DFT results

When tetragonal Ta2NbGa2(1 0 0) surface [P4/mbm, tetragonal] (10.3 Å film) is calculated with BEEF-vdW, the electronic density of states near the Fermi level (within about 0.2 eV) is 0.708 states/eV per atom.

When hexagonal MnSn(10-10) surface [P6/mmm, hexagonal] (7.7 Å film) is calculated with HISS, the electronic density of states near the Fermi level (within about 0.2 eV) is 0.372 states/eV per atom, the spin polarization near the Fermi level is -17.27 % and the largest atomic spin magnetic moment is 4.316 μ_B.

When trigonal AgCuAl4 [P3m1, trigonal] is calculated with r²SCAN+rVV10 (remark: doubtful), the electronic density of states near the Fermi level (within about 0.2 eV) is 0.330 states/eV per atom.

We ran HSE06 on the (10-10) surface of ZrNiGa [P-62m] (11.8 Å film) and found that its electronic density of states near the Fermi level (within about 0.2 eV) is 0.452 states/eV per atom.

When trigonal AuSnAs [P3m1, trigonal] is calculated with optB88-vdW, the electronic density of states near the Fermi level (within about 0.2 eV) is 0.487 states/eV per atom and the average v_F is 9.125 10⁵ m/s.

When cubic MnRuNiAl(1 1 0) surface [F-43m, cubic] (4.1 Å film) is calculated with HSE06, the electronic density of states near the Fermi level (within about 0.2 eV) is 0.290 states/eV per atom, the spin polarization near the Fermi level is 7.25 % and the largest atomic spin magnetic moment is 4.144 μ_B.

When tetragonal Mo2IrNiGe2 [P-4m2, tetragonal] is calculated with r²SCAN+rVV10, the electronic density of states near the Fermi level (within about 0.2 eV) is 0.963 states/eV per atom.

When the (001) surface of Ti3Ni [Cmcm] (8.2 Å film) is calculated with vdW-DF2, the electronic density of states near the Fermi level (within about 0.2 eV) is 1.514 states/eV per atom.

We ran r²SCAN+SOC on the (11-20) surface of Ta3WC3 [R3m] (6.1 Å film) and found that its electronic density of states near the Fermi level (within about 0.2 eV) is 0.590 states/eV per atom.

When monoclinic CaPtGe(0 0 1) surface [P2_1/c, monoclinic] (13.9 Å film) is calculated with HSE06, the electronic density of states near the Fermi level (within about 0.2 eV) is 0.401 states/eV per atom.

We ran HSE06 on orthorhombic V2MoB4 [Immm, orthorhombic] and found that its electronic density of states near the Fermi level (within about 0.2 eV) is 0.299 states/eV per atom.

When an ultrathin sheet of trigonal NiTeS [P3m1, trigonal] (4 layers) is calculated with LDA (VWN), the electronic density of states near the Fermi level (within about 0.2 eV) is 0.478 states/eV per atom.

We ran HISS on trigonal PdNiAuIn2 [P3m1, trigonal] and found that its electronic density of states near the Fermi level (within about 0.2 eV) is 0.336 states/eV per atom.

We ran r²SCAN on orthorhombic ZrTaC2 [Pmmn, orthorhombic] and found that its electronic density of states near the Fermi level (within about 0.2 eV) is 0.259 states/eV per atom.

We ran rev-vdW-DF2 on rhombohedral Pd2AuSi4 [R-3m, rhombohedral] and found that its electronic density of states near the Fermi level (within about 0.2 eV) is 0.286 states/eV per atom.

When the (10-10) surface of MgLaCu2Ga2 [P-3m1] (11.0 Å film) is calculated with r²SCAN+SOC, the electronic density of states near the Fermi level (within about 0.2 eV) is 0.613 states/eV per atom.